First-principles data

Calculations on MgZr2Mo (space group P4/mmm) with r2SCAN+SOC yield a volume of 20.6 Å³/atom.
Calculations on the (100) surface of SrO2 (space group Immm) (10.5 Å film) with SevenNet-0 (machine-learned potential) yield a surface energy of 0.71 J/m2.